First-principles data

We ran DFT (r2SCAN) on an O atom (bonded to 2 In and 1 Zn; to 3 In without the defect; 3.90 Å from the defect) at an O vacancy (charge +2; the missing O was bonded to 2 In and 1 Zn; nearest metals Zn at 2.0 Å, In at 2.3 Å, In at 2.6 Å, Ga at 3.2 Å and Zn at 3.3 Å) in amorphous 3:1:2 indium-gallium-zinc oxide (remark: such values missed their lab check; a learned potential made the glass; the sign means little, as η is near 1) and found that its quadrupole coupling C_Q of ¹⁷O is -4.02 MHz and its field-gradient asymmetry η is 0.90. When an N atom (in C6H18HfN3; bonded to 2 C and Hf; accepting an H bond from N; one of 3 alike) of the adsorbed product of the step N-H* + HfCp(NMe2)3 → N-Hf(NMe2)3* + CpH on (0001)-oriented β-Si3N4 with surface concentrations of 6.0 × 10¹⁴ NH2/cm² and 6.0 × 10¹⁴ NH/cm² (at a coverage of 0.67/nm²) is calculated with r2SCAN on r2SCAN+rVV10 geometries (remark: the product may have lower forms), the Bader charge of N (ground state) is -1.29 e, the Bader charge of N (with the core hole, counting its charge) is -1.20 e, the adsorbate's gain of Bader electrons with the core hole (which overstates the charge transfer) is 0.16 and the range of the initial-state N 1s shifts over the like atoms (highest less lowest) is 0.35 eV. When the loss of one Cl atom from adsorbed Al(CH2CHCH2)Cl to the Al/Co-terminated CoAl(110) surface, leaving Al(CH2CHCH2)* and Cl* is calculated with harmonic transition-state theory on RPBE//rev-vdW-DF2, the log10 of the forward rate constant in s⁻¹ (200 °C) is 7.1, the log10 of the forward rate constant in s⁻¹ (300 °C) is 8.0, the log10 of the forward rate constant in s⁻¹ (400 °C) is 8.6 and the log10 of the backward rate constant in s⁻¹ (300 °C, per site at unit coverages) is 11.6. When monoclinic HfO2 in P21/c symmetry with an Zr fraction of 50% on the cation sites, dopants occupying neighbouring cation planes in turn, the planes normal to c of the polar phase (Hf16Zr16O64 supercell, cell shape and volume relaxed to zero stress) is calculated with hybrid DFT (HSE06) (remark: not checked against measurements), the mean optical permittivity is 4.39. When the reaction O-H* + Hf(NMe2)4 → O-Hf(NMe2)3* + HNMe2 (Hf(NMe2)4 = tetrakis(dimethylamido)hafnium) at a full inhibitor layer of benzotriazole (bound by benzotriazole + OH* → C6H4N3* + H2O; 2.1 per nm²) on amorphous SiO2 with 4.1 OH per 100 Å² of surface (supercell area of 1.45 nm²) is calculated with ωB97M-V//r2SCAN+rVV10 (remark: not checked against measurements; one patch of a glass that a learned potential made; the slab has a lower form), the transition-state energy (relative to the separated reactants) is -0.65 eV, the activation barrier (from the adsorbed state) is 0.36 eV, the reaction energy (from the separated reactants to the adsorbed products) is -2.32 eV and the reaction energy (from the separated reactants to the separated products) is -1.60 eV. When intact adsorbed Hf(NEtMe)4 on clean monoclinic HfO2(-111) slab (at a coverage of 0.76/nm²) is calculated with r2SCAN on r2SCAN+rVV10 geometries, the shift of the vacuum level by the adsorbate (relative to the adsorbate-free surface) is -0.63 eV. We ran rev-vdW-DF2 on the reaction Mo(Cp)* + O* → Mo(cyclo[CCHCHCHCH])* + OH* on Mo(110) (remark: this method puts whole depositions too far uphill) and found that its reaction energy (each species adsorbed separately) is 0.83 eV. We ran DFT (r2SCAN) on oxygen-site nitrogen in HZO in Pc (polar o-phase, (001) planes stacked Hf/Zr/Hf/Zr, q = +3, O site with 2 × d(Zr–O) of 2.04–2.16 Å and 1 × d(Hf–O) of 2.13 Å) (remark: such values missed their lab check) and found that its initial-state O 1s binding-energy shift from the perfect crystal (one atom 5.0 Å from the defect's centre) is 0.65 eV. We ran rev-vdW-DF2//r2SCAN+rVV10 on SiCl4 on GaN(0001) with 75% of top Ga sites capped by NH2 and 25% by NH3 (coverage 0.95 × 10¹⁴ cm⁻², molecular state) (remark: not checked against measurements; the slab has an unscreened polarization field; at best metastable, as a reacted form is lower in r2SCAN+rVV10) and found that its adsorption energy (negative if bound) is -0.34 eV. When an F atom (bonded to Si of the surface; accepting an H bond from F) of reacted XeF2 (split into Xe (with no bond to the surface), F (on Si) and HF (with H from the slab, with no bond to the surface)) on H-terminated Si(111) (one H per top-layer Si atom) (at a coverage of 0.87/nm²) is calculated with r2SCAN ΔSCF on r2SCAN+rVV10 geometries (remark: its lab check passed, but had no case like this; other products may be lower), the core-level F 1s binding energy (from the vacuum level of the adsorbate-free surface, calibrated to one measured line) is 690.72 eV. We ran ωB97M-V//ωB97X-D3(BJ) on the gas-phase dissociative ionization e⁻ + ZrCl3(OtBu) → ZrCl3 + OtBu⁺ (rearranged) + 2 e⁻ (remark: not checked against measurements) and found that its thermochemical threshold energy at 0 K is 10.96 eV. We ran LC-ωPBE-D3(BJ)/SMD//B3LYP-D4 on aqueous-phase scission of the silicon–oxygen bond in Si(OH)3-OSi(OH)3 (a molecular model for SiO2) by the OH⁻ ion (6 additional explicit water molecules, 1 M etchant, associative pathway, not the lowest path found) (remark: this method missed its lab check) and found that its Gibbs energy barrier at 25 °C (largest rise from the reactants or any minimum reached first) is 67.1 kJ/mol. When polar Pca2₁ Hf0.5Zr0.5O2 containing Mg on 3.12% of cation sites together with compensating O-site vacancies on 1.56% of O sites (ε_biax = +2%, (001) film, one Zr16Hf15MgO63 SQS, monodomain, axes: 1 long, 3 along P (P = 0 in fluorite)) is calculated with r2SCAN+rVV10 (remark: not checked against measurements), the piezoelectric constant d33,f of a clamped film (along its normal) is -5.59 pm/V. When gaseous ZnEtBr (name: bromo(ethyl)zinc) is calculated with PBE0-D3(BJ)//ωB97X-D3(BJ) (remark: not checked against measurements), the adiabatic ionization energy is 9.24 eV, the adiabatic electron affinity is 0.33 eV and the anion vertical detachment energy is 1.33 eV. We ran r2SCAN+rVV10 with HSE06 band edges on arsenic-site fluorine in cubic indium arsenide in F-43m (remark: a charge may not be stable; a further charge may be stable; a lower state may be missing; this method missed its lab check) and found that its highest stable charge is 2 e. When the gas-phase fragmentation of GaCl2(NH3)⁺ to Cl⁺ and neutral GaCl(NH3) is calculated with ωB97M-V//ωB97X-D3(BJ) (remark: not checked against measurements), the dissociation energy at 0 K is 8.85 eV. We ran ωB97M-V/SMD//B3LYP-D4 with no outer waters on the aqueous conversion of [CeO(H2O)6]²⁺ (pentagonal bipyramidal, singlet) to [CeO(H2O)7]²⁺ (dodecahedral, singlet) (reaction balanced with liquid water) (remark: not checked against measurements) and found that its standard Gibbs energy change at 25 °C is 1.4 kJ/mol. When a Zn atom (bonded to 4 O; 3.31 Å from the defect) at an O vacancy holding one H (charge -1; as H on metal; the missing O was bonded to 2 In, 1 Ga and 1 Zn; nearest metals Ga at 2.0 Å, In at 2.2 Å, In at 2.2 Å, Zn at 2.3 Å and In at 3.4 Å) in amorphous 5:1:3 indium-gallium-zinc oxide is calculated with DFT (r2SCAN) (remark: such values missed their lab check; a learned potential made the glass; it may ionize in a larger cell; metals trap two of the electrons, and in HSE06 such forms are almost never as stable as charge +1; the sign means little, as η is near 1), the quadrupole coupling C_Q of ⁶⁷Zn is -16.2 MHz and the field-gradient asymmetry η is 0.98. We ran r2SCAN ΔSCF on HSE06 geometries on a Hf atom (bonded to 6 O at 1.99 to 2.36 Å; 2.2 Å into the amorphous HfO2 from the interface) in a stack of HfO2/GaAs(110) interface (remark: atoms' shifts narrowly missed their lab check; one small model of the interface; the frozen core made Hf's shifts 21% too large in test molecules) and found that its core-level Hf 4f binding-energy shift (relative to the mean line inside the amorphous HfO2) is 0.01 eV. When a Ga atom (bonded to 4 O at 1.84 to 1.88 Å) in amorphous InGaZnO4 (quenched structure 2, no defects) is calculated with HSE06 on r2SCAN geometries (remark: such values missed their lab check; a learned potential made the glass), the quadrupole coupling C_Q of ⁷¹Ga is -15.9 MHz. When CO adsorbed on Si0.5Ge0.5(100), with OH on each dimer's Si and H on its Ge, on alternate sides of the row (coverage 0.82 per nm², intact) is calculated with RPBE-D3//r2SCAN+rVV10 (remark: not checked against measurements; one random arrangement of the alloy; at best metastable, as a reacted form is lower in r2SCAN+rVV10), the adsorption energy (negative if bound) is -0.21 eV. When the reaction SiCl3CH3* → CH3* + SiCl3* on Si-terminated CoSi2(111) is calculated with RPBE//rev-vdW-DF2 (remark: not checked against measurements), the reaction energy (each species adsorbed separately) is -0.09 eV. We ran BEEF-vdW on rescaled rev-vdW-DF2 geometries on a single W-for-Ru substitution 4.2 Å under the mixed Al–Ru termination of RuAl(110) (remark: the same calculation in rev-vdW-DF2 missed its lab check on pure metals) and found that its substitution energy (W taken from solid W, Ru returned to solid Ru) is 1.34 eV. We ran LAK + Boltzmann transport with a constant mean free path on YNi4P2 in P42/mnm (r2SCAN-relaxed structure) (remark: not checked against measurements) and found that its transverse orbital magnetoresistance Δρ/ρ (averaged over three axes, with field times mean free path at 100 T nm) is 3.5 %, its transverse orbital magnetoresistance Δρ/ρ (averaged over three axes, with field times mean free path at 1000 T nm) is 64 %, its longitudinal orbital magnetoresistance Δρ/ρ (averaged over three axes, with field times mean free path at 100 T nm) is 1.6 % and its longitudinal orbital magnetoresistance Δρ/ρ (averaged over three axes, with field times mean free path at 1000 T nm) is 24 %. We ran LC-ωPBE-D3(BJ)/SMD//B3LYP-D4 with no outer waters and a literature proton hydration energy on the reaction [Co(H3SiO4)(H2O)5]⁺(aq) ⇌ [Co(H3SiO4)(OH)(H2O)4](aq) + H⁺(aq) (ligand, in any protonation state: silicate) (remark: the same calculation in ωB97M-V/SMD missed its lab check; the method's mean absolute error on like measurements is 4.1 log units) and found that its pKa at 25 °C is 11.4. We ran binary-encounter-Bethe (BEB) theory on Hartree-Fock orbitals with an ωB97M-V threshold on gaseous GaMe2(nBu) (name: butyldimethylgallium) (remark: not checked against measurements) and found that its total electron-impact ionization cross section at 10 eV is 0.173 Å², its total electron-impact ionization cross section at 12 eV is 0.720 Å², its total electron-impact ionization cross section at 15 eV is 2.29 Å², its total electron-impact ionization cross section at 20 eV is 6.76 Å², its total electron-impact ionization cross section at 30 eV is 13.2 Å² and its total electron-impact ionization cross section at 50 eV is 18.6 Å². When oxygen vacancy (V_O) in the vicinity of the Al2O3/GaN(0001) interface (N-face (000-1) GaN/a-Al2O3 interface 2, site 1.1 Å into the Al2O3, bonded to 3 Al, E_F = E_VBM of GaN, μ from O2 molecules) is calculated with HISS (remark: one site in one model; not checked against measurements), the formation energy (charge +1) is 4.56 eV. When an In atom (bonded to 5 O at 2.06 to 2.29 Å) in amorphous 1:1:2 indium-gallium-zinc oxide (quenched structure 3, no defects) is calculated with DFT (r2SCAN) (remark: such values missed their lab check, which had only other elements; a learned potential made the glass), the quadrupole coupling C_Q of ¹¹⁵In is -296 MHz and the field-gradient asymmetry η is 0.31. When RuO4 adsorbed on a full inhibitor layer of acetylacetone (enol) (bound by Hacac → C5H7O2* + ½ H2; 2.5 per nm²), less one molecule per cell, on pristine Ru(0001) (supercell area of 1.57 nm²) is calculated with transition-state theory on optB88-vdW//r2SCAN+rVV10 (remark: not checked against measurements; with estimated vibrations), the Arrhenius activation energy of molecular desorption (250 °C) is 4.10 eV, the log10 of the rate constant of molecular desorption in s⁻¹ (150 °C) is -31.2, the log10 of the rate constant of molecular desorption in s⁻¹ (250 °C) is -21.8 and the log10 of the rate constant of molecular desorption in s⁻¹ (350 °C) is -15.5. When an extra Mo atom in amorphous TiO2 (charge +6, mean over cells' lowest sites) is calculated with DFT (r2SCAN) (remark: this method missed its lab check; a learned potential made the glass), the distance from Mo to its nearest atom is 1.71 Å. We ran DFT (r2SCAN) on diffusion of the Mo self-interstitial along the (114)[1-10] symmetric tilt grain boundary in C11b MoSi2 (remark: not checked against measurements; a path might leave an antisite behind) and found that its migration barrier (along [1-10]) is 2.38 eV. When the reaction Ti(N(CH3)2)Cl2* → Ti(N(CH3)2)Cl* + Cl* on Al-terminated Al3Ti(110) is calculated with harmonic transition-state theory on RPBE//rev-vdW-DF2 (remark: the program warned about an electronic state), the log10 of the backward rate constant in s⁻¹ (300 °C, per site at unit coverages) is 10.2.